{"compound": "Fe3Ge", "space_group": "Pm-3m", "system": "Pt substituting for Ge, 1 in 8", "method": "HSE06", "D(E) averaged from about 0.4 eV below to about 0.4 eV above EF [states/eV per atom]": 0.371, "spin polarization around the Fermi energy [%]": -30.33, "total spin moment ms of the cell [μ_B]": 66.15, "largest atomic spin magnetic moment [μ_B]": 2.957}